Computed values

| Formula | Space group | System | experimental value | Theory | Bulk modulus [GPa] |
|---|---|---|---|---|---|
| C2 Nb1 Zr1 | P-3m1 | - | - | PBEsol | 247 |
| Al2 Cu1 Rh1 | P4/mmm | - | - | MACE-MPA-0 (machine-learned potential) | 171 |
| B8 Mg3 Sc1 | P6/mmm | - | - | PET-OMAD-S (machine-learned potential) | 162 |
| F1 I3 Rb4 | Pm-3m | - | - | LDA | 16 |
| AuCu3-type ScIn3 | Pm-3m | - | - | PBEsol | 65 |
| Sc2ZnCd | Fm-3m | - | - | LDA | 90 |
| hexagonal diamond silicon | P63/mmc | at 2 GPa | Si (Fd-3m) at ambient pressure: bulk modulus = 100 GPa (single crystal, 298 K, from single-crystal elastic constants) | PBEsol | 102 |
| Al1 Co1 Cu2 | P4/mmm | - | - | PBEsol | 176 |